r2SCANh predicts that okayamalite (Ca2SiB2O7) has a static relative permittivity of 8.5.

hybrid DFT (HSE06) gives Li2MgO2 (P-3m1) an atomic volume of 8.4 A^3/atom.

r2SCAN+U gives VP2O7 (P21, No. 4) (remark: the magnetic order is undecided) a net magnetic moment μ of 0.10 Bohr magnetons per atom.

r2SCANh gives Li2ZnGeO4 (Pc, No. 7) an optical dielectric constant of 2.99, a lowest optical phonon frequency ω_opt(Γ) of 119 1/cm and a frequency of the highest optical mode at the Γ point (LO–TO splitting included) of 831 1/cm.